crystal  symmetry  case  method  remark  result
Ag$_2$ZnPt  P4mm, No. 99  -  r2SCAN  -  density of electronic states g(E) within roughly 0.2 eV on either side of the Fermi level 0.248 states/eV per atom; avg. Fermi velocity v$_F$ 10.90 10⁵ m/s; unscreened plasma energy averaged over polarisation directions 7.255 eV; intraband plasma frequency ω$_p$ (E ∥ ab) 7.130 eV; unscreened plasma frequency along c 7.498 eV; ⟨ρλ⟩ (orientational average) 10.74 10⁻¹⁶ Ω m²
Cu3Au-type Ir$_3$Hf  -  -  PBEsol  -  density of electronic states g(E) within roughly 0.2 eV on either side of the Fermi level 0.686 states/eV per atom; avg. Fermi velocity v$_F$ 5.066 10⁵ m/s
TlKS  P3m1, No. 156  -  N12  -  ΔH$_f$ -0.60 eV/atom
Rb3MoO3F3  R3  -  MACE-MPA-0 (machine-learned potential)  -  elastic stiffness c44 14.49 GPa; VRH Poisson's ratio 0.313; speed of sound (longitudinal, polycrystalline) 3.471 km/s; polycrystalline shear wave velocity 1.810 km/s; θ$_D$ from the mean sound velocity 220.3 K
AuMoZr$_2$  Fm$\bar{3}$m, No. 225  +3% equibiaxial strain in (001)  HSE06  -  calculated energy gap 0.00 eV
ordered Y$_2$In$_{0.5}$Al$_{0.5}$  P$\bar{6}$m2, No. 187  in the unit cell of Sc$_4$InAl  PBEsol  -  density of electronic states g(E) within roughly 0.2 eV on either side of the Fermi level 1.339 states/eV per atom
TaCa$_2$CsO$_5$  Immm, No. 71  -  LDA  doubtful  harmonic mean of the directional hole effective masses 1.726 mₑ
Zr4GeC2As  P-6m2  -  SG4  -  ΔH$_f$ -1.00 eV/atom